First-principles data

intermediate in the gas-phase ligand metathesis Ti(CH3)3I + Al(CH3)3 → Ti(CH3)4 + Al(CH3)2I, spin singlet, new bonds made and old ones not yet broken, off-path by ωB97X-D3(BJ) => r(Al–I) for the bond made in the reaction 2.62 Å, MBO(Al–I) for the bond formed during the reaction 0.59
product complex of the gas-phase ligand exchange HfI4 + Al(N(CH3)2)3 → Hf(N(CH3)2)I3 + Al(N(CH3)2)2I, 2S+1 = 1 by ωB97X-D3(BJ) => r(Al–I) for the bond made in the reaction 2.50 Å, MBO(Al–I) for the bond formed during the reaction 1.16
gas-phase MoO2I2 + Al(C2H5)3 ligand-exchange product complex before dissociation into MoO2(C2H5)I and Al(C2H5)2I, 2S+1 = 1 by ωB97X-D3(BJ) => r(Al–I) for the bond made in the reaction 2.65 Å, MBO(Al–I) for the bond formed during the reaction 0.54